Computed values

Within HSE, ZrB12 [Fm-3m] is found to have an E_f of -0.22 eV per atom.
trigonal Ba3CaIr2O8 [P-3m1] was studied in DFT-LDA, where its magnetic moment equals 0.00 μB/atom.
Within HSE, triclinic PdPtSe2O6 [P-1] is found to have a theoretical E_g (direct) of 2.946 eV.
Within HLE17, trigonal KCdCrBr6 [P312] (+0.5% biaxial strain parallel to (0001)) is found to have a magnetic moment of 0.33 μB/atom.